{"formula": "the reaction AlH(CH3)2* + TiI4* → AlH(CH3)2I* + TiI3* on Al-terminated Al3Ti(110)", "xc": "RPBE//rev-vdW-DF2", "activation barrier with respect to the separately adsorbed reactants [eV]": 0.31}
{"formula": "Al(C2H5)2 + ScI3 → Al(C2H5)2I + ScI2 reaction with all species adsorbed on Al/Sc-terminated Al3Sc(111)", "xc": "RPBE//rev-vdW-DF2", "remark": "a lower path, on which other bonds change too, may exist", "activation barrier with respect to the separately adsorbed reactants [eV]": 1.30}
{"formula": "elementary step Rh(CH2CHCHCH2)* + O* → Rh(CH2CHCHCH)* + OH* on Rh(111)", "xc": "rev-vdW-DF2", "remark": "this method missed its lab check", "activation barrier with respect to the separately adsorbed reactants [eV]": 1.49}
{"formula": "reaction Ru(EtCp)(dmpd)* + H* → Ru(EtCp)* + Hdmpd* on Ru(0001) precovered with 5.0 H per nm²", "case": "1.59 nm² cell, Hdmpd: 2,4-dimethyl-1,3-pentadiene, dmpd: 2,4-dimethylpentadienyl", "xc": "r²SCAN+rVV10//rev-vdW-DF2", "remark": "the same calculation in rev-vdW-DF2 missed its lab check on clean surfaces' barriers; the barrier may be too high, as the path starts above the reactants' lowest state; the search may have missed a lower arrangement of the layer; the barrier may be too low, as DFT didn't follow the whole path; DFT didn't follow the whole path", "activation barrier with respect to the separately adsorbed reactants [eV]": 1.29}
{"formula": "the reaction RuCl2(CO)3* + SiCl3* → RuCl(CO)3* + SiCl4* on Ru/Si-terminated CsCl-type RuSi(110)", "xc": "r²SCAN+rVV10//rev-vdW-DF2", "remark": "the same calculation in rev-vdW-DF2 missed its lab check; only an estimate, as no saddle converged; further bonds break past the saddle; the top lies below the separated reactants or products", "activation barrier with respect to the separately adsorbed reactants [eV]": 0.59}
{"formula": "reaction Pt(Cp)* + H* → Pt* + CpH* on Si-terminated PtSi(011) (axes b < a < c)", "xc": "r²SCAN+rVV10//rev-vdW-DF2", "remark": "the same calculation in rev-vdW-DF2 missed its lab check; only an estimate, as no saddle converged", "activation barrier with respect to the separately adsorbed reactants [eV]": 1.81}
{"formula": "elementary step IrCl2* + H* → IrCl* + HCl* on Ir(111)", "xc": "rev-vdW-DF2", "remark": "this method missed its lab check; a bond is so stretched that an adsorbate may be little more than its pieces", "activation barrier with respect to the separately adsorbed reactants [eV]": 1.01}
{"formula": "*Ti(NH)F3 + *H → *Ti(NH)F2 + *HF on the mixed N/Ti-terminated TiN(100) surface", "xc": "optB88-vdW//rev-vdW-DF2", "remark": "the same calculation in rev-vdW-DF2 missed its lab check; freeing the products takes more than this barrier; only an estimate, as no saddle converged; a reactant or product has no intact minimum", "activation barrier with respect to the separately adsorbed reactants [eV]": 1.80}
{"formula": "the reaction Ti(C2H5)F3* + H* → TiF3* + C2H6* on Al-terminated γ-TiAl(110)", "xc": "r²SCAN+rVV10//rev-vdW-DF2", "remark": "the same calculation in rev-vdW-DF2 missed its lab check; a much lower path may exist; the slab's lower magnetic state isn't used", "activation barrier with respect to the separately adsorbed reactants [eV]": 1.33}
{"formula": "reaction Mo(Cp)* + H* → Mo* + CpH* on Mo(321)", "xc": "RPBE//rev-vdW-DF2", "remark": "the saddle is only one stage's, and another may be higher; DFT didn't follow the whole path", "activation barrier with respect to the separately adsorbed reactants [eV]": 1.34}
{"formula": "Si3H8(a) + Cl(a) → SiH3SiH2SiH2(a) + HCl(a) on tetragonal MoSi2(112) (Si-terminated)", "xc": "RPBE//rev-vdW-DF2", "activation barrier with respect to the separately adsorbed reactants [eV]": 1.67}
{"formula": "the reaction TiCl4* + SiCl3* → TiCl3* + SiCl4* on Si-terminated C49-TiSi2(021) (axes a < c < b)", "xc": "optB88-vdW//rev-vdW-DF2", "remark": "the same calculation in rev-vdW-DF2 missed its lab check; the path may rise further; only an estimate, as no saddle converged; further bonds break past the saddle; the top lies below the separated reactants or products", "activation barrier with respect to the separately adsorbed reactants [eV]": -0.01}